Simulation summary

Task: estimate the PBEsol on r2SCAN+rVV10 geometries result for a freestanding (110)-oriented rutile GeO2 (P42/mnm) film 4 cation layers thick (2×1 supercell, 1 NH3 adsorbed on each surface per 36 Å² cell) (remark: not checked against measurements; sensitive to the arrangement of H).
Answer: magnitude of the difference between its faces' vacuum levels 0.00 eV